Relaxed structures from a DFT study of an SnS-type monolayer of GeS; at -4% biaxial strain

They can include metastable forms, forms that only their symmetry keeps from distorting, and reference structures, such as a clean host or a free molecule. Many lattices were held, and may come from another functional.

A free-standing sheet (2 Ge and 2 S atoms), relaxed in r2SCAN+rVV10:
4
Lattice="4.4121 0 0 0 3.3935 0 0 0 17" pbc="T T F"
S 1.166 0 6.994
Ge 2.578 1.697 7.878
Ge 0.03 0 9.122
S 1.441 1.697 10.006

A free-standing sheet (2 Ge and 2 S atoms), relaxed in r2SCAN:
4
Lattice="4.5025 0 0 0 3.3939 0 0 0 17" pbc="T T F"
S 1.194 0 6.999
Ge 2.614 1.697 7.881
Ge 0.046 0 9.119
S 1.466 1.697 10.001

A free-standing sheet (2 Ge and 2 S atoms), relaxed in PBEsol:
4
Lattice="3.8701 0 0 0 3.5867 0 0 0 17" pbc="T T F"
S 1.003 0 6.953
Ge 2.324 1.793 7.817
Ge 3.833 0 9.183
S 1.284 1.793 10.047

A free-standing sheet (2 Ge and 2 S atoms), relaxed in LDA:
4
Lattice="3.806 0 0 0 3.5663 0 0 0 17" pbc="T T F"
S 0.974 0 6.963
Ge 2.298 1.783 7.799
Ge 3.757 0 9.201
S 1.275 1.783 10.037
